First-principles data

Crystal, Space group, Theory, Remark, Result
Ga3AsSb2, Imm2, PBEsol, -, volume 26.5 Å³/atom
CoPd3Ni2Si3, I-4m2, LDA, doubtful: it includes the strain energy of another functional's geometry, formation energy -0.17 eV/atom